Computed values

Task: estimate the DFT-r2SCAN result for Ge0.33Te0.34Se0.33 glass (remark: a learned potential made the glass).
Answer: static k value 16.0

Task: estimate the DFT-r2SCAN result for amorphous Si88Y12 oxynitride with 55% N (remark: a learned potential made the glass).
Answer: static k value 8.20

Q: What does DFT-r2SCAN give for amorphous Si51Al40B9 oxide (remark: a learned potential made the glass)?
A: The static k value is 5.09.

Task: estimate the DFT-r2SCAN result for amorphous Si70Zn24Al6 oxide (remark: a learned potential made the glass).
Answer: static k value 5.33

Task: estimate the DFT-r2SCAN result for Ge0.27Sb0.13Se0.4S0.2 glass (remark: a learned potential made the glass).
Answer: static k value 13.7

Q: What does DFT-r2SCAN give for LaYZrSrOxNy glass (La:Y:Zr:Sr = 30:28:23:19, O:N = 71:29) (remark: a learned potential made the glass)?
A: The static k value is 23.0.

Q: What does DFT-r2SCAN give for Al0.34Hf0.29La0.19Mg0.18O1.555 glass (remark: a learned potential made the glass)?
A: The static k value is 15.1.

Q: What does DFT-r2SCAN give for amorphous Si57B17Al14Ti12 oxide (remark: a learned potential made the glass)?
A: The static k value is 4.59.

Q: What does DFT-r2SCAN give for Ta0.52Si0.27Al0.11Zr0.1O2.205 glass (remark: a learned potential made the glass)?
A: The static k value is 11.7.

Task: estimate the DFT-r2SCAN result for amorphous Zr66La23Ti11 oxide (remark: a learned potential made the glass).
Answer: static k value 23.5

Task: estimate the DFT-r2SCAN result for amorphous Sb15Ge12Te42Se31 (remark: a learned potential made the glass).
Answer: static k value 23.7

Task: estimate the DFT-r2SCAN result for SiLaAlOxNy glass (Si:La:Al = 61:23:16, O:N = 59:41) (remark: a learned potential made the glass).
Answer: static k value 11.3

Task: estimate the DFT-r2SCAN result for Ga0.65Zn0.35O1.325 glass (remark: a learned potential made the glass).
Answer: static k value 12.3

Task: estimate the DFT-r2SCAN result for ZrMgHfOxNy glass (Zr:Mg:Hf = 44:31:25, O:N = 87:13) (remark: a learned potential made the glass).
Answer: static k value 20.5

Task: estimate the DFT-r2SCAN result for amorphous La50Al29Hf21 oxynitride with 36% N (remark: a learned potential made the glass).
Answer: static k value 21.2

Q: What does DFT-r2SCAN give for amorphous Al47Si24Hf21Zr8 oxide (remark: a learned potential made the glass)?
A: The static k value is 9.80.

Q: What does DFT-r2SCAN give for HfAlOxNy glass (Hf:Al = 71:29, O:N = 50:50) (remark: a learned potential made the glass)?
A: The static k value is 21.1.

Q: What does DFT-r2SCAN give for Ga0.3As0.11Se0.59 glass (remark: a learned potential made the glass)?
A: The static k value is 10.8.

Q: What does DFT-r2SCAN give for In0.67Zn0.28Sn0.05O1.39 glass (remark: a learned potential made the glass)?
A: The static k value is 15.4.

Q: What does DFT-r2SCAN give for In0.64Si0.21W0.15O1.83 glass (remark: a learned potential made the glass)?
A: The static k value is 15.7.

Q: What does DFT-r2SCAN give for Ge0.26As0.2Sb0.16Te0.38 glass (remark: a learned potential made the glass)?
A: The static k value is 29.6.

Q: What does DFT-r2SCAN give for amorphous Hf71Al17Si12 oxide (remark: a learned potential made the glass)?
A: The static k value is 15.6.

Q: What does DFT-r2SCAN give for amorphous Ge27As20Te53 (remark: a learned potential made the glass)?
A: The static k value is 25.4.

Task: estimate the DFT-r2SCAN result for Ti0.58Hf0.37Ge0.05O2 glass (remark: a learned potential made the glass).
Answer: static k value 22.7